{"compound": "alpha-quartz SiO2", "space_group": "P3221", "system": "Al on Si's site next to interstitial H, charge +1, spin 1/2, about C1 symmetry, nucleus: O with 2 Si at 1.60 to 1.63 Å, 2.54 Å from the atom with the most spin", "method": "HSE06", "remark": "HSE06, which gave the structure, may spread the hole too far", "Fermi contact hyperfine coupling a_iso of ¹⁷O [MHz]": -12.7, "A_dip(¹⁷O) (A∥ = A_iso + 2A_dip) [MHz]": -15.6, "¹⁷O quadrupolar coupling constant CQ [MHz]": -4.77, "η": 0.40, "net spin within the atom's Voronoi cell [electrons]": 0.087, "s-projected spin magnetization within the atom's PAW sphere [electrons]": 0.002}